Simulation summary

When ZrRuI6 (space group P31m) is calculated with r2SCAN+rVV10, the me* is 1.70 mₑ.
We ran r²SCAN on triclinic RbGaAs₂O₇ (space group P1̄) and found that its me* is 0.44 mₑ.
When monoclinic Na₂InAsTe₄ (space group P2/m) is calculated with r2SCAN+rVV10, the me* is 0.28 mₑ.
We ran r2SCAN+rVV10 on monoclinic C₁₂H₁₀B₂N₂O₂ (space group P2₁/c) and found that its me* is 3.60 mₑ.
We ran r2SCAN+rVV10 on monoclinic Rb₂BaSrBr₆ (space group P2₁/c) and found that its me* is 0.38 mₑ.
We ran r2SCAN+rVV10 on hexagonal CsCdCl₃ (space group P6₃/mmc) and found that its me* is 0.42 mₑ.
When C18H22NiO14 (space group P-1) is calculated with r2SCAN+rVV10, the me* is 5.00 mₑ.
When monoclinic LiPtBr₄ (space group P2₁/c) is calculated with r2SCAN+rVV10, the me* is 8.30 mₑ.